Computed values

1. alpha-gallium(III) nitride, Hᵢ center, charge 0, spin 1/2, about C3v symmetry, nucleus: Ga with 4 N at 1.94 to 1.95 Å, 4.06 Å from the atom with the most spin, mean of 3 alike: HSE06 (remark: this charge is never the stable one) e²qQ/h for ⁶⁹Ga 2.41 MHz, η_Q 0.37, site spin magnetisation (Voronoi-cell integration) 0.013 electrons, integrated s spin density inside the atomic PAW sphere 0.004 electrons, N_p↑ − N_p↓ in the atom's PAW sphere 0.010 electrons, d-orbital spin population in the atom's PAW sphere 0.001 electrons